Calculated properties

| Compound | Space group | Case | Functional | Result |
|---|---|---|---|---|
| rhombohedral Bi$_2$Se$_2$Te | R3m, #160 | two-dimensional (2D) nanosheet, 1-layer-thick film | r2SCAN+D3(BJ) | hole mass (harmonic mean over directions) 0.414 m_e |
| cubic Ba$_2$HfO$_6$Y | Fm$\bar{3}$m, #225 | Mo$_{Hf}$, 1 out of 4 | DFT-r2SCAN | spin polarisation near the Fermi level -29.81 %; largest spin moment on one atom 0.152 μB |
| Ti2Ag | I4/mmm | (100) surface, 4.4 Å film | DFT-HSE06 | density of states within about 0.2 eV of the Fermi level 0.657 states/eV per atom |
| tetragonal F$_8$Fe$_2$Hf | I$\bar{4}$2m, #121 | - | PBEsol+U | largest spin moment on one atom 3.761 μB |
| trigonal copper germanium selenide | P31m, #157 | neutral V$_{Cu}$ (site 2 of 2), 36 atoms per supercell, pure elements as reference | PET-OMAD-S (machine-learned potential) | formation energy 0.5 eV |
| cubic Ir$_3$V | Pm$\bar{3}$m, #221 | As$_{Ir}$, 4.17% As substitution | DFT-r2SCAN | density of states within about 0.4 eV of the Fermi level 0.677 states/eV per atom |
| V2Ru | P-3m1 | - | DFT-r2SCAN | density of states within about 0.2 eV of the Fermi level 0.514 states/eV per atom |
| trigonal CoFe$_5$ | P$\bar{3}$m1, #164 | Zn$_{Co}$, 12.5% Zn substitution | N12 | density of states within about 0.4 eV of the Fermi level 1.488 states/eV per atom; spin polarisation near the Fermi level -43.32 %; net spin moment of the cell 110.9 μB; largest spin moment on one atom 2.530 μB |
| MgCdZn2O4 | I-4 | N substituting for O, 1 in 16 | r2SCAN+D3(BJ)-ATM | net spin moment of the cell 1 μB; largest spin moment on one atom 0.585 μB |
| AlAuTi | - | (11$\bar{2}$0)-oriented film, roughly 9 Å in thickness, outermost Al sites occupied by Ga | DFT-HSE06 | density of states within about 0.2 eV of the Fermi level 0.704 states/eV per atom |
| metallic rhodium | - | substitutional vanadium, 12.5% V substitution | TPSS | density of states within about 0.4 eV of the Fermi level 1.091 states/eV per atom |
| cubic Bi$_3$Y$_4$ | I$\bar{4}$3d, #220 | neutral Bi$_{Y}$, supercell of 28 atoms, under yttrium-rich conditions | PET-OMat-S (machine-learned potential) | formation energy 3.0 eV |